DFT results

Crystal & Case & Method & Remark & Result \\
\hline
an isolated pair of neutral Cl and Bi atoms & lowest electronic state found, head-on collision, by centre-of-mass energy & scalar-relativistic LDA & not checked against measurements & minimum approach distance at an energy of 300 eV 0.872 angstrom; minimum approach distance at an energy of 1000 eV 0.627 angstrom; minimum approach distance at an energy of 3000 eV 0.4369 angstrom \\
an isolated pair of neutral Na and Ir atoms & lowest electronic state found, head-on collision, by centre-of-mass energy & scalar-relativistic ωB97M-V & not checked against measurements; lacks spin-orbit coupling, which matters here & minimum approach distance at an energy of 1 eV 1.886 angstrom; minimum approach distance at an energy of 3 eV 1.748 angstrom; minimum approach distance at an energy of 10 eV 1.501 angstrom; minimum approach distance at an energy of 30 eV 1.251 angstrom; minimum approach distance at an energy of 100 eV 0.994 angstrom \\
pair of neutral Mo and Te atoms in vacuum & lowest-energy electronic solution found, head-on encounter, energy as ECM & scalar-relativistic ωB97M-V & not checked against measurements & minimum approach distance at an energy of 1 eV 2.015 angstrom; minimum approach distance at an energy of 3 eV 1.925 angstrom; minimum approach distance at an energy of 10 eV 1.749 angstrom; minimum approach distance at an energy of 30 eV 1.531 angstrom; minimum approach distance at an energy of 100 eV 1.235 angstrom; minimum approach distance at an energy of 300 eV 0.963 angstrom \\
pair of neutral S and Nb atoms in vacuum & lowest-energy electronic solution found, head-on encounter, energy as ECM & scalar-relativistic CCSD(T) & not checked against measurements & minimum approach distance at an energy of 1000 eV 0.535 angstrom; minimum approach distance at an energy of 3000 eV 0.364 angstrom \\
pair of neutral Ru and Os atoms in vacuum & lowest-energy electronic solution found, head-on encounter, energy as ECM & scalar-relativistic r2SCAN & not checked against measurements; lacks spin-orbit coupling, which matters here & minimum approach distance at an energy of 1 eV 1.698 angstrom; minimum approach distance at an energy of 3 eV 1.646 angstrom; minimum approach distance at an energy of 10 eV 1.532 angstrom; minimum approach distance at an energy of 30 eV 1.375 angstrom; minimum approach distance at an energy of 100 eV 1.163 angstrom \\
an isolated pair of neutral Co and Ir atoms & lowest electronic state found, head-on collision, by centre-of-mass energy & scalar-relativistic MP2 & not checked against measurements; lacks spin-orbit coupling, which matters here & minimum approach distance at an energy of 100 eV 1.063 angstrom \\
pair of neutral V and Xe atoms in vacuum & lowest-energy electronic solution found, head-on encounter, energy as ECM & scalar-relativistic CCSD(T) & not checked against measurements & minimum approach distance at an energy of 1 eV 2.419 angstrom; minimum approach distance at an energy of 3 eV 2.104 angstrom; minimum approach distance at an energy of 10 eV 1.778 angstrom; minimum approach distance at an energy of 30 eV 1.474 angstrom; minimum approach distance at an energy of 100 eV 1.151 angstrom; minimum approach distance at an energy of 300 eV 0.879 angstrom \\
an isolated pair of neutral Y and Ta atoms & lowest electronic state found, head-on collision, by centre-of-mass energy & scalar-relativistic ωB97M-V & not checked against measurements; lacks spin-orbit coupling, which matters here & minimum approach distance at an energy of 1 eV 1.947 angstrom; minimum approach distance at an energy of 3 eV 1.839 angstrom; minimum approach distance at an energy of 10 eV 1.651 angstrom; minimum approach distance at an energy of 30 eV 1.438 angstrom; minimum approach distance at an energy of 100 eV 1.175 angstrom \\
single gas-phase pair of neutral Se atoms & lowest-energy electronic solution found, head-on encounter, energy as ECM & scalar-relativistic ωB97M-V & not checked against measurements & minimum approach distance at an energy of 1000 eV 0.609 angstrom; minimum approach distance at an energy of 3000 eV 0.4232 angstrom \\
an isolated pair of neutral Os atoms & lowest electronic state found, head-on collision, by centre-of-mass energy & scalar-relativistic ωB97M-V & not checked against measurements & minimum approach distance at an energy of 300 eV 0.995 angstrom; minimum approach distance at an energy of 1000 eV 0.768 angstrom; minimum approach distance at an energy of 3000 eV 0.583 angstrom \\
pair of neutral F and Br atoms in vacuum & lowest-energy electronic solution found, head-on encounter, energy as ECM & scalar-relativistic ωB97M-V & not checked against measurements & minimum approach distance at an energy of 1 eV 1.393 angstrom; minimum approach distance at an energy of 3 eV 1.334 angstrom; minimum approach distance at an energy of 10 eV 1.211 angstrom; minimum approach distance at an energy of 30 eV 1.051 angstrom; minimum approach distance at an energy of 100 eV 0.846 angstrom; minimum approach distance at an energy of 300 eV 0.644 angstrom \\
pair of neutral Br and Kr atoms in vacuum & lowest-energy electronic solution found, head-on encounter, energy as ECM & scalar-relativistic PBE0 & not checked against measurements & minimum approach distance at an energy of 1 eV 2.377 angstrom; minimum approach distance at an energy of 3 eV 2.108 angstrom; minimum approach distance at an energy of 10 eV 1.779 angstrom; minimum approach distance at an energy of 30 eV 1.458 angstrom; minimum approach distance at an energy of 100 eV 1.136 angstrom; minimum approach distance at an energy of 300 eV 0.859 angstrom \\
an isolated pair of neutral Be and Cr atoms & lowest electronic state found, head-on collision, by centre-of-mass energy & scalar-relativistic MP2 & not checked against measurements & minimum approach distance at an energy of 1 eV 1.782 angstrom; minimum approach distance at an energy of 3 eV 1.577 angstrom; minimum approach distance at an energy of 10 eV 1.184 angstrom; minimum approach distance at an energy of 30 eV 0.898 angstrom; minimum approach distance at an energy of 100 eV 0.668 angstrom; minimum approach distance at an energy of 300 eV 0.4615 angstrom \\
pair of neutral Be and Cl atoms in vacuum & lowest-energy electronic solution found, head-on encounter, energy as ECM & scalar-relativistic MP2 & not checked against measurements & minimum approach distance at an energy of 1 eV 1.306 angstrom; minimum approach distance at an energy of 3 eV 1.251 angstrom; minimum approach distance at an energy of 10 eV 1.126 angstrom; minimum approach distance at an energy of 30 eV 0.940 angstrom; minimum approach distance at an energy of 100 eV 0.658 angstrom; minimum approach distance at an energy of 300 eV 0.4412 angstrom \\
an isolated pair of neutral Zn and Cd atoms & lowest electronic state found, head-on collision, by centre-of-mass energy & scalar-relativistic ωB97M-V & not checked against measurements & minimum approach distance at an energy of 1 eV 2.295 angstrom; minimum approach distance at an energy of 3 eV 1.990 angstrom; minimum approach distance at an energy of 10 eV 1.668 angstrom; minimum approach distance at an energy of 30 eV 1.394 angstrom; minimum approach distance at an energy of 100 eV 1.115 angstrom; minimum approach distance at an energy of 300 eV 0.866 angstrom \\
an isolated pair of neutral Si and Se atoms & lowest electronic state found, head-on collision, by centre-of-mass energy & scalar-relativistic r2SCAN & not checked against measurements & minimum approach distance at an energy of 1 eV 1.573 angstrom; minimum approach distance at an energy of 3 eV 1.527 angstrom; minimum approach distance at an energy of 10 eV 1.411 angstrom; minimum approach distance at an energy of 30 eV 1.227 angstrom; minimum approach distance at an energy of 100 eV 0.950 angstrom; minimum approach distance at an energy of 300 eV 0.711 angstrom \\
pair of neutral F and As atoms in vacuum & lowest-energy electronic solution found, head-on encounter, energy as ECM & scalar-relativistic PBE0 & not checked against measurements & minimum approach distance at an energy of 1 eV 1.331 angstrom; minimum approach distance at an energy of 3 eV 1.285 angstrom; minimum approach distance at an energy of 10 eV 1.181 angstrom; minimum approach distance at an energy of 30 eV 1.035 angstrom; minimum approach distance at an energy of 100 eV 0.836 angstrom; minimum approach distance at an energy of 300 eV 0.626 angstrom \\
pair of neutral K and Sn atoms in vacuum & lowest-energy electronic solution found, head-on encounter, energy as ECM & scalar-relativistic r2SCAN & not checked against measurements & minimum approach distance at an energy of 1000 eV 0.598 angstrom; minimum approach distance at an energy of 3000 eV 0.405 angstrom \\
pair of neutral Na and Si atoms in vacuum & lowest-energy electronic solution found, head-on encounter, energy as ECM & scalar-relativistic r2SCAN & not checked against measurements & minimum approach distance at an energy of 1 eV 1.890 angstrom; minimum approach distance at an energy of 3 eV 1.715 angstrom; minimum approach distance at an energy of 10 eV 1.385 angstrom; minimum approach distance at an energy of 30 eV 1.059 angstrom; minimum approach distance at an energy of 100 eV 0.789 angstrom; minimum approach distance at an energy of 300 eV 0.581 angstrom \\
pair of neutral Cr and Tl atoms in vacuum & lowest-energy electronic solution found, head-on encounter, energy as ECM & scalar-relativistic MP2 & not checked against measurements; lacks spin-orbit coupling, which matters here; less sure, as one determinant describes the pair poorly & minimum approach distance at an energy of 30 eV 1.452 angstrom \\
pair of neutral P and Lu atoms in vacuum & lowest-energy electronic solution found, head-on encounter, energy as ECM & scalar-relativistic PBE0 & not checked against measurements & minimum approach distance at an energy of 1000 eV 0.565 angstrom; minimum approach distance at an energy of 3000 eV 0.3964 angstrom \\
pair of neutral Rb and Bi atoms in vacuum & lowest-energy electronic solution found, head-on encounter, energy as ECM & scalar-relativistic MP2 & not checked against measurements; lacks spin-orbit coupling, which matters here & minimum approach distance at an energy of 1 eV 2.565 angstrom; minimum approach distance at an energy of 3 eV 2.290 angstrom; minimum approach distance at an energy of 10 eV 1.925 angstrom; minimum approach distance at an energy of 30 eV 1.609 angstrom; minimum approach distance at an energy of 100 eV 1.272 angstrom \\
pair of neutral Mg and La atoms in vacuum & lowest-energy electronic solution found, head-on encounter, energy as ECM & scalar-relativistic ωB97M-V & not checked against measurements & minimum approach distance at an energy of 1000 eV 0.539 angstrom; minimum approach distance at an energy of 3000 eV 0.3624 angstrom \\
pair of neutral Na and Ru atoms in vacuum & lowest-energy electronic solution found, head-on encounter, energy as ECM & scalar-relativistic PBE0 & not checked against measurements & minimum approach distance at an energy of 1000 eV 0.4925 angstrom; minimum approach distance at an energy of 3000 eV 0.324 angstrom \\
an isolated pair of neutral H and Ba atoms & lowest electronic state found, head-on collision, by centre-of-mass energy & scalar-relativistic MP2 & not checked against measurements & minimum approach distance at an energy of 3000 eV 0.115 angstrom \\
pair of neutral N and Cl atoms in vacuum & lowest-energy electronic solution found, head-on encounter, energy as ECM & scalar-relativistic ωB97M-V & not checked against measurements & minimum approach distance at an energy of 1000 eV 0.3229 angstrom; minimum approach distance at an energy of 3000 eV 0.1929 angstrom \\
pair of neutral Ni and Re atoms in vacuum & lowest-energy electronic solution found, head-on encounter, energy as ECM & scalar-relativistic CCSD(T) & not checked against measurements; lacks spin-orbit coupling, which matters here & minimum approach distance at an energy of 10 eV 1.515 angstrom; minimum approach distance at an energy of 30 eV 1.306 angstrom \\
pair of neutral B and Na atoms in vacuum & lowest-energy electronic solution found, head-on encounter, energy as ECM & scalar-relativistic r2SCAN & not checked against measurements & minimum approach distance at an energy of 1 eV 1.705 angstrom; minimum approach distance at an energy of 3 eV 1.494 angstrom; minimum approach distance at an energy of 10 eV 1.151 angstrom; minimum approach distance at an energy of 30 eV 0.849 angstrom; minimum approach distance at an energy of 100 eV 0.603 angstrom; minimum approach distance at an energy of 300 eV 0.416 angstrom \\
pair of neutral Na and Lu atoms in vacuum & lowest-energy electronic solution found, head-on encounter, energy as ECM & scalar-relativistic LDA & not checked against measurements & minimum approach distance at an energy of 1000 eV 0.519 angstrom; minimum approach distance at an energy of 3000 eV 0.3569 angstrom \\
an isolated pair of neutral Ca and Ba atoms & lowest electronic state found, head-on collision, by centre-of-mass energy & scalar-relativistic ωB97M-V & not checked against measurements; the basis may hold a barely bound electron too tightly & minimum approach distance at an energy of 1000 eV 0.610 angstrom \\
an isolated pair of neutral Ca and Te atoms & lowest electronic state found, head-on collision, by centre-of-mass energy & scalar-relativistic Hartree-Fock & not checked against measurements & minimum approach distance at an energy of 1 eV 2.231 angstrom; minimum approach distance at an energy of 3 eV 2.092 angstrom; minimum approach distance at an energy of 10 eV 1.828 angstrom; minimum approach distance at an energy of 30 eV 1.512 angstrom; minimum approach distance at an energy of 100 eV 1.169 angstrom; minimum approach distance at an energy of 300 eV 0.869 angstrom \\
pair of neutral Br and Hg atoms in vacuum & lowest-energy electronic solution found, head-on encounter, energy as ECM & scalar-relativistic ωB97M-V & not checked against measurements & minimum approach distance at an energy of 1 eV 2.049 angstrom; minimum approach distance at an energy of 3 eV 1.920 angstrom; minimum approach distance at an energy of 10 eV 1.708 angstrom; minimum approach distance at an energy of 30 eV 1.470 angstrom; minimum approach distance at an energy of 100 eV 1.192 angstrom; minimum approach distance at an energy of 300 eV 0.951 angstrom \\